Compound & System & Method & Remark & Centroid of the lowest minority-spin Mn d-derived conduction-band level above the VBM [eV] & Lowest minority-spin conduction-band Mn d level, bottom relative to E$_{VBM}$ [eV] & Minority-spin lowest Mn d band top in the conduction band, referenced to the valence band maximum [eV] & Fractional occupation of the lowest minority-spin Mn d level in the CB [%] & Mn weight of the lowest minority-spin Mn d level in the conduction band [%] \\
\hline
heavily doped Ge (Fd-3m) with Mn substituting for 1.56% of the host atoms (6.8×10²⁰ cm⁻³) & periodic array of neutral dopants, at the undoped r2SCAN lattice, no spin-orbit coupling, conduction band edge taken at L & TASK on r2SCAN geometries & not checked against measurements; its carriers are neither clearly free nor bound; the valence band edge is ill-defined & 1.88 & 1.32 & 2.61 & 0.0 & 35 \\